Calculated properties

DSH run on Rb4BeP2 (R-3m) finished: computed band-gap energy = 2.29 eV
DFT (r2SCAN) run on HfTaGe (P4/nmm) finished: unit-cell parameter a = 3.831 Å, c-axis length = 7.445 Å, calculated density = 13.13 g cm⁻³, average distance from each atom to its closest neighbor = 2.745 Å, average nearest-neighbor distance around Hf (CN = 5) = 2.798 Å
HISS run on Y3MgO (Pm-3m, no. 221) finished: mean atomic volume = 22.6 Å^3/atom
LC-ωPBE run on BiTaGa2O8 (Cmmm, no. 65) finished: computed minimum direct band gap = 7.132 eV
DFT-PBEsol run on Ni8V (I4/mmm, no. 139) finished: K0 = 237 GPa
vdW-DF3-opt2 run on Sc2HfIr2 (P-3m1), +0.75% uniaxial strain along [11-20] finished: near-Fermi-level density of states (DOS, window half-width ≈ 0.2 eV) = 0.598 states/eV per atom, elastic strain energy = 0.419 meV/atom, uniaxial normal stress (compression negative) = 1.047 GPa
PET-OMat-S (machine-learned potential) run on PbGa2PdCa (I4mm, no. 107) finished: elastic stiffness constant C44 = 20.87 GPa, Hill-averaged Poisson ratio = 0.365, longitudinal sound velocity vl (polycrystalline) = 3.228 km s⁻¹, transverse wave speed cT in a polycrystalline solid = 1.490 km s⁻¹, elastic Debye temperature θD = 176.0 K
DFT-PBEsol run on GeSi2 (P-3m1, no. 164), external pressure of 2 GPa (remark: doubtful: two programs disagree under PBEsol) finished: c-axis phonon thermal conductivity κph at T = 300 K = 56.26 W/(m K)
BLYP run on MgLaCu2Ge2 (P-3m1) finished: near-Fermi-level density of states (DOS, window half-width ≈ 0.2 eV) = 0.438 states/eV per atom
DFT (r2SCAN) run on InLaSe3 (Pnma, no. 62) finished: formation energy = -1.49 eV/atom
DFT (r2SCAN) run on NiSi2P3 (Imm2, no. 44), +3% axial strain in the [100] direction finished: longest P–X distance (X = first-shell neighbor) = 2.282 Å, mean ε_trans = -0.770 %
DFT-PBEsol run on epsilon-tantalum nitride (P-62m, no. 189), (0001) biaxial strain, ε = -1.6% finished: lowest optical phonon frequency at Γ (imaginary shown as negative) = 150.7 cm^-1